{"compound": "Ca2Rh2Al3", "space_group": "C2/m", "method": "r²SCAN", "spectral reflectance R(λ) at 450 nm [%]": 47, "spectral reflectance R(λ) at 550 nm [%]": 47, "spectral reflectance R(λ) at 633 nm [%]": 50, "spectral reflectance R(λ) at 650 nm [%]": 52}
{"compound": "RbLaSi(CN2)4", "space_group": "I-4", "method": "r²SCAN", "energy above hull (E_hull) [meV atom⁻¹]": 23, "cohesive energy (E_coh) [eV/atom]": 5.82, "theoretical density [g/cc]": 2.75}
{"compound": "monoclinic titanium(II) chloride (TiCl2)", "space_group": "Pc, monoclinic", "method": "r2SCAN+U+rVV10 shifted to the HSE06 gap", "refractive index extrapolated to infinite wavelength": 2.16, "electronic contribution to the dielectric constant": 4.65, "optical constant n at 589 nm": 2.38, "birefringence in the long-wavelength limit": 0.372, "double refraction for 589 nm light": 0.752, "optical absorption edge at 1 μm⁻¹ (direct transitions only) [eV]": 1.91}
{"compound": "Au4In2Ge", "space_group": "P-1", "method": "r²SCAN", "zz component of the Ge electric-field-gradient tensor in its principal axis system [×10²¹ V/m²]": 2.59, "EFG asymmetry (Ge)": 0.48, "Ge NQCC (absolute value) [MHz]": 12.3, "highest ν_NQR(Ge) [MHz]": 2.01}